Simulation summary

*AlHI → *AlI + *H on the Al/Co-terminated CoAl(110) facet by r2SCAN+rVV10//rev-vdW-DF2 (remark: this method puts whole depositions too far uphill; the slab's lower magnetic state isn't used) → ΔE of reaction with adsorbates at infinite separation -0.14 eV
TaN(111) (B1, N-terminated)/Al(111) (A1) heterojunction, stack given from the bottom upwards, 13:16 matched surface cells, coherency strain up to 0.4%, azimuthal misorientation 14° between successive crystals' close-packed rows by r2SCAN + Landauer transport (remark: this method missed its lab check on sharp joins of pure metals; an idealized interface) → resistance–area product (RA) 3.60 fΩ m², avg. electron reflectance as seen from the bottom TaN side 86.0 %, R̄ (incident from top Al) 83.4 %, Landauer conductance per unit area 0.2350 ×10¹⁵ S/m²
the reaction Mo(HF)N* → MoN* + HF* on Mo/N-terminated β-Mo2N(001) by optB88-vdW//rev-vdW-DF2 (remark: the same calculation in rev-vdW-DF2 missed its lab check) → activation barrier relative to the adsorbed reactant 0.27 eV
gaseous AcOH, name: acetic acid by ωB97M-V//ωB97X-D3(BJ) → IP_vert 10.78 eV, adiabatic ionization potential 10.44 eV